Compound & Space group & Case & Theory & Remark & Smallest-magnitude principal value of the ¹⁷O hyperfine tensor [MHz] & Principal component of A(¹⁷O) with the second-largest magnitude [MHz] & Oxygen-17 hyperfine interaction tensor eigenvalue farthest from zero [MHz] & Core-polarization contribution to the ¹⁷O isotropic hyperfine coupling constant [MHz] \\
\hline
rutile TiO$_2$ & No. 136 & Pt$_{\mathrm{Ti}}$, charge +1, spin 1/2, about C1 symmetry, nucleus: O with 3 Ti at 1.92 to 2.05 Å, 2.77 Å from the atom with the most spin & HSE06 & - & 0.73 & 0.82 & -6.94 & 2.09 \\
β-Ga2O3 & C2/m & C on O's site next to Sn on Ga's site, charge 0, spin 1/2, on the Ga site with 6 O at a mean 2.00 Å and the O site with 3 Ga at a mean 1.87 Å, about Cs symmetry, nucleus: O with 3 Ga at 1.84 to 1.97 Å, 2.95 Å from the atom with the most spin & HSE06 & this charge is never the stable one & -9.84 & -9.87 & -24.5 & 3.79 \\
corundum (Al$_2$O$_3$) & - & Ni$_{\mathrm{Al}}$, charge 0, spin 1/2, about C1 symmetry, nucleus: O with 3 Al at 1.85 to 1.96 Å and 1 Ni at 1.98 Å, 1.98 Å from the atom with the most spin & HSE06 & - & -25.6 & -25.6 & -50.6 & 5.68 \\
HfZrO4 & Pc & Ag on Hf's site, polar orthorhombic phase, Hf and Zr in alternate (001) planes, charge -2, spin 1/2, about C1 symmetry, nucleus: O with 1 Hf at 2.01 Å, 1 Zr at 2.10 Å and 1 Ag at 2.16 Å, 2.16 Å from the atom with the most spin & HSE06 & - & -34.3 & -34.9 & -97.0 & 17.2 \\
monoclinic ZrO$_2$ & - & Cr$_{\mathrm{Zr}}$, charge +1, spin 1/2, about C1 symmetry, nucleus: O with 1 Cr at 2.04 Å and 3 Zr at 2.19 to 2.34 Å, 2.04 Å from the atom with the most spin & HSE06 & - & 1.13 & -7.04 & 9.66 & -1.37 \\
monoclinic HfO2 & P21/c & Ag on Hf's site, charge -2, spin 1/2, about C1 symmetry, nucleus: O with 3 Hf at 2.13 to 2.19 Å and 1 Ag at 2.23 Å, 2.23 Å from the atom with the most spin & HSE06 & - & -29.4 & -29.5 & -87.2 & 15.8 \\
InGaZnO4 & P2/m & Li on Zn's site next to Zn on Ga's site, Ga and Zn ordered in rows, charge +1, spin 3/2, about C1 symmetry, nucleus: O with 1 Ga at 1.91 Å, 1 Li at 1.97 Å and 1 Zn at 2.03 Å, with the most spin & HSE06 & - & 25.0 & 25.5 & -101 & 35.9 \\
alpha-quartz SiO$_2$ & No. 154 & N$_{\mathrm{O}}$–Zr$_{\mathrm{Si}}$ pair, charge +2, spin 1/2, about C1 symmetry, nucleus: O with 1 Si at 1.63 Å and 1 Zr at 1.91 Å, 2.76 Å from the atom with the most spin & HSE06 & - & -1.44 & -1.98 & -11.2 & 2.57 \\